Simulation summary

formula; method; remark; decadic logarithm of the reaction rate constant in cm³ per molecule per second at 100 °C in the high-pressure limit; decadic logarithm of the reaction rate constant in cm³ per molecule per second at 200 °C in the high-pressure limit; decadic logarithm of the reaction rate constant in cm³ per molecule per second at 300 °C in the high-pressure limit; decadic logarithm of the reaction rate constant in cm³ per molecule per second at 400 °C in the high-pressure limit
gas-phase ligand exchange between Hf(N(CH3)2)4 and Si2H6 yielding Hf(N(CH3)2)3(SiH3) and SiH3N(CH3)2; transition-state theory with Eckart tunneling on ωB97M-V//ωB97X-D3(BJ); not checked against measurements; -23.9; -22.3; -21.2; -20.4
vapor-phase oxidative addition (OA) step RhH(CO)3 + N2H4 → RhH(NH2)2(CO)3; transition-state theory with Eckart tunneling on CCSD(T)//ωB97X-D3(BJ); "the same calculation in ωB97M-V missed its lab check on rates; spin-contaminated; may be far slower at low pressure; its basis overbinds saddles with such heavy atoms, so the barrier is probably too low"; -39.1; -33.6; -29.9; -27.3
gas-phase protolysis MnCp2 + CH3C(O)OH → Mn(CH3C(O)O)Cp + CpH; transition-state theory with Eckart tunneling on ωB97M-V//ωB97X-D3(BJ); "this method missed its lab check on rates; a ground state's spin is unsure"; -14.7; -14.7; -14.6; -14.6
gas-phase ligand-exchange reaction InH2(CH3) + SiH4 → InH3 + SiH3CH3; transition-state theory with Eckart tunneling on r2SCAN-D4//ωB97X-D3(BJ); not checked against measurements; -29.8; -26.3; -24.0; -22.3